Computed values

Task: estimate the r²SCAN+SOC result for neutral barium on the calcium site in ordered Ba₀.₅Sr₀.₂₅Ca₀.₂₅ (space group #216) (32-atom supercell, elemental reference states).
Answer: defect formation energy 0.1 eV

Q: What does GAM give for a neutral nitrogen-site vacancy (site 4 of 5) in ordered Hf₀.₇₅Ti₀.₂₅N (space group #12) (48-atom supercell, elemental reference states) (remark: doubtful: it includes the strain energy of another functional's geometry)?
A: The defect formation energy is 1.4 eV.